Computed values

compound	space group	system	method	cell volume per atom [Å³ per atom]
ZrScSi2As2	P4mm, No. 99	-	HSE12s	18.0
α-O	C2/m	-	DFT-LDA	14.4
Ga2Cd2S5	P-3m1, No. 164	-	PET-OMAD-S+D3(BJ) (machine-learned potential)	20.2
PbZr3Ba4O12	Im-3m, No. 229	under uniaxial strain of -0.8% in the [111] direction	HSE06 hybrid DFT	14.8